Calculated properties

formula & space group & functional & result \\
\hline
hexagonal YPtP & #187 & vdW-DF2 & bulk modulus 105 GPa \\
CrPt5As & P4/mmm & OFR2 & volume 15.6 Å³/atom \\